Compound, Symmetry, Case, Functional, Remark, Result
intermetallic SrCaNd2Co4, "Pmm2, orthorhombic", -, r²SCAN, 4f moments left out; the magnetic order is undecided, magnetic moment 0.80 Bohr magnetons per atom
manganese technetium oxide (MnTcO3), "R-3, rhombohedral", (0001) slab, r2SCAN+U, -, surface energy σ 0.77 J/m²
V2RuSi6, Fddd, -, r²SCAN, -, ρ 5.48 g/cm^3; energy relative to the most stable decomposition products 47 meV atom⁻¹; crystal binding energy relative to isolated atoms 5.30 eV per atom; N(E_F) 0.09 per eV per atom
PbSn6GeS8, "R3, rhombohedral", non-spin-polarized, r2SCAN+rVV10, -, ρ 4.99 g/cm^3; crystal binding energy relative to isolated atoms 3.74 eV per atom
Al2MoO6, P21/c, -, r²SCAN, -, enthalpy of formation -2.71 eV per atom
LaMnSbTe, "Pmmn, orthorhombic", -, r2SCAN+rVV10, -, largest atom-resolved magnetic moment 4.16 μB; magnetization 0.00 T; magnetic energy difference ΔE = E_other − E_FM (lowest-energy other order) -283.4 meV per magnetic atom
magnesium beryllium sulfide (MgBeS2), "I-42d, tetragonal", -, r2SCAN+rVV10, -, magnetic moment 0.00 Bohr magnetons per atom
YMn2Co2Ga2Ge2, "I4mm, tetragonal", -, r²SCAN, the magnetic order is undecided, magnetic moment 0.15 Bohr magnetons per atom